Computed values

## Mg12AsTe10Br [P-42m]
r²SCAN+rVV10 results
volume: 33 Å^3/atom

## PdNiTi6 [No. 210]
r2SCAN results
volume: 16 Å^3/atom

## Os3FeMn [No. 63]
r2SCAN results
shear modulus G: 157 GPa
elastic modulus (E): 396 GPa

## Mg2CaAsP [No. 156]
r2SCAN results
volume: 22 Å^3/atom

## Mo2Al3Bi3Se13 [No. 149]
HSE06+D3 results
theoretical band gap: 1.3 eV

## CsCl-type RbBr [No. 221]
HSE06 results
theoretical lowest direct bandgap: 5.57 eV
lab value: RbBr (rocksalt, Fm-3m): band gap = 7.4 eV

## Hf3In3CuNa2S12 [No. 2]
r²SCAN+rVV10 results
volume: 22 Å^3/atom

## ordered Mg0.5Cd0.5GeAs2 [No. 82]
the study of doping limits (r²SCAN+rVV10, against HSE06's band edges) results
n-type doping limit below the CBM: -0.11 eV
lowest Fermi level attainable by p-type doping, referenced to the VBM: 0.06 eV
larger of the n-type and p-type doping limits: 0.06 eV

## GaYCaGeO6 [No. 4], (112)-oriented surface
r²SCAN+rVV10 results
surface formation energy: 1.7 J/m²

## BiGaTeO6 [P-31c], (11-24) surface
r2SCAN results
surface formation energy: 0.9 J/m²

## SnFeNb [No. 189], (30-32)-oriented surface
r2SCAN results
surface formation energy: 1.4 J/m²

## SnAl4In3Zn2MgSbN12 [No. 1]
G0W0@r²SCAN (with r²SCAN's spin-orbit coupling added) results
theoretical smallest direct gap from G0W0 with spin-orbit coupling: 2.48 eV
smallest vertical gap minus band gap by single-shot GW including spin-orbit effects: 0.00 eV

## W4La12O25Cl10 [No. 1], (1-10)-oriented surface
r²SCAN+rVV10 results
remark: may be polar
surface formation energy: 0.8 J/m²

## Ag5Hg2In5S12O48 [No. 10]
HSE06 results
theoretical band gap: 3.2 eV

## Ni2AlSi [P21]
r2SCAN results
shear modulus G: 79 GPa
elastic modulus (E): 209 GPa

## ordered Ta4Se0.5S0.5 [No. 12]
r2SCAN results
net magnetization: 0.0 Bohr magnetons per atom

## Ru3Sc2Si [No. 194]
r2SCAN results
remark: the magnetic order is undecided
maximum magnetic moment on an individual atom: 0.69 Bohr magnetons
μ0M: 0.22 T
magnitude of the spin polarisation P at the Fermi energy: 4 %
energy of the lowest non-ferromagnetic order relative to the ferromagnetic state: 2 meV per magnetic atom

## TaZr3N4 [No. 166]
r2SCAN results
B0: 283 GPa

## PdZr8P4Se8 [R3m]
r2SCAN results
B0: 56 GPa

## InBH4 [No. 137], (111)-oriented surface
r2SCAN results
surface formation energy: 0.0 J/m²

## Ta3Sm2NdO12 [No. 14]
HSE06 results
remark: 4f levels left out
theoretical band gap: 5.2 eV

## Gd2LuYSi2O10 [P-1], site: Gd1
r²SCAN+U, at the excited state's structure results
depth of the Ce³⁺ 5d level below the conduction band minimum: 0.79 eV

## UPt6Al [Cmmm]
r2SCAN results
maximum magnetic moment on an individual atom: 1.49 Bohr magnetons
μ0M: 0.13 T
magnitude of the spin polarisation P at the Fermi energy: 62 %
energy of the lowest non-ferromagnetic order relative to the ferromagnetic state: 7 meV per magnetic atom

## Nb3BiLi3Na9O16 [No. 160]
HSE06 results
theoretical band gap: 3.9 eV

## AgBa2AsSe [No. 194]
r²SCAN+rVV10 results
B0: 48 GPa

## Cs8Sn7MoI8O48 [C2]
r2SCAN results
shear modulus G: 21 GPa
elastic modulus (E): 55 GPa

## ordered Hf0.25Ti0.75N [No. 65]
r2SCAN results
elongation of the equilibrium crystal shape: 1.02
degree of flatness of the equilibrium particle shape: 1
weighted surface energy of the Wulff shape: 1.51 J/m²
ΔEf (5 nm particle): -1.765 eV/atom
ECS sphericity: 0.81

## Hg4Y3Na2K [No. 129]
r²SCAN+rVV10 results
B0: 11 GPa

## TaZnMgLaO6 [No. 86], (001)-oriented surface
r2SCAN results
remark: may be polar
surface formation energy: 1.7 J/m²

## ZnHg2S3 [No. 36]
r²SCAN+rVV10 results
volume: 23 Å^3/atom

## BaAlGe [P-6m2]
r2SCAN results
volume: 28 Å^3/atom

## Ga5AlB6O18 [No. 147]
DD-r²SCANH with spin-orbit coupling results
theoretical band gap: 8.1 eV